First-principles data

compound; symmetry; system; theory; remark; result
PtIn₅; Fmmm, no. 69; -; AM05; -; density of states within about 0.4 eV of the Fermi level 0.250 states/eV per atom
VSnS₄; P2/c, no. 13; free-standing 2D crystal, 2 layers; rVV10; -; "mean distance to the nearest neighbour 2.391 Å; height between the outermost atoms 8.733 Å; mean spacing of the layers 5.768 Å"
SnHg3S4; P-43m; -; r2SCAN+rVV10; doubtful: it includes the strain energy of another functional's geometry; formation energy -0.2 eV per atom
W₂MoVSe₈; Pmm2, no. 25; neutral selenium vacancy defect (Va_Se) (site 4 of 4), 24-atom cell, from the pure elements; PET-OMat-S (machine-learned potential); doubtful: it includes the strain energy of another functional's geometry; formation energy 2.4 eV